Crystal & Space group & Case & Theory & Result \\
\hline
cadmium titanium nitride (Cd2Ti4N3) & P6_3mc & - & r2SCAN & shear modulus G 89 GPa; elastic modulus (E) 224 GPa \\
nickel silicide (NiSi3) & R-3m & (01-18) face, spin polarization neglected & r2SCAN & electron work function 4.65 eV \\
Ba2ThZrO6 & P21/c & - & r2SCAN & crystal density 6.97 g/cm³; energy above the convex hull of competing phases 35 meV per atom; cohesive energy per atom 6.86 eV/atom \\
thallium cobalt rhodium oxide (TlCoRhO4) & Pmmn & - & r2SCAN & crystal density 7.51 g/cm³; energy above the convex hull of competing phases 25 meV per atom; cohesive energy per atom 4.40 eV/atom; DOS at EF 0.13 per eV per atom \\
CaLaInSnO6 & Pc & - & r2SCAN+U, scaled to measurement & Eem(Mn²⁺) from r²SCAN+U 1.95 eV \\
B3AsP2 & Cmc2_1 & - & HSE06 & calculated minimum direct band gap 1.81 eV; calculated band-gap energy (incl. SOC) 1.77 eV \\
aluminum titanium nitride (AlTi4N4) & I4/m & - & r2SCAN & shear modulus G 133 GPa; elastic modulus (E) 336 GPa \\
Sr3Al2Mo3O6N6 (110) surface & Ia-3 & - & r2SCAN & surface energy σ 1.14 J m⁻² \\